First-principles data

SiH2Cl2* → SiHCl2* + H* step on CoSi2(111) with Si termination and 3.4 EtCp per nm² preadsorbed, 1.49 nm² cell | harmonic transition-state theory on rev-vdW-DF2 (remark: this method missed its lab check on clean surfaces' barriers; the layer has a lower arrangement that the search missed; the barrier may be too high, as the path starts above the reactants' lowest state; DFT didn't follow the whole path) | log₁₀ of the forward rate constant kf (s⁻¹) at 200 °C 0.8 | log₁₀ of the forward rate constant kf (s⁻¹) at 300 °C 2.6 | log₁₀ of the forward rate constant kf (s⁻¹) at 400 °C 3.9 | log10 of the reactive uptake coefficient at 300 °C, excluding site blocking by the layer -10.3